{"formula": "La3AgGeS7", "sg": "P6_3, no. 173", "xc": "r2SCAN", "rms displacement of S along c at 298 K [Å]": 0.094, "√⟨u_⊥c²⟩ of S at 298 K [Å]": 0.094}
{"formula": "BaGe6N8", "sg": "Imm2", "xc": "r2SCAN", "Ba-projected ⟨ω_ph⟩ [1/cm]": 76, "Ge-projected ⟨ω_ph⟩ [1/cm]": 277, "N-projected ⟨ω_ph⟩ [1/cm]": 575}
{"formula": "TaPtAl", "sg": "F-43m, no. 216", "xc": "r2SCAN + SOC", "remark": "The undoped crystal's own electrons and holes change the coefficient by 10 μV/K or more up to 10¹⁸ per cm³ at 600 K and up to 10¹⁹ at 900 K, and the second set's often at heavier doping and lower temperature too. Those values hang on the gap, and on giving electrons and holes the same relaxation time. HSE06 gives these bands a gap of 1.12 eV", "intrinsic Seebeck coefficient at 600 K with DOS scattering [μV/K]": -514, "intrinsic Seebeck coefficient at 900 K with DOS scattering [μV/K]": -347}
{"formula": "Ba2CuPO", "sg": "P2_1/m, no. 11", "xc": "r2SCAN", "√⟨u_a²⟩ of P at 298 K [Å]": 0.101, "r.m.s. amplitude of vibration of phosphorus parallel to the b axis at 298 K [Å]": 0.084, "rms displacement of P along c at 298 K [Å]": 0.109, "√⟨u_a²⟩ of O at 298 K [Å]": 0.101, "r.m.s. amplitude of vibration of oxygen parallel to the b axis at 298 K [Å]": 0.109, "rms displacement of O along c at 298 K [Å]": 0.130}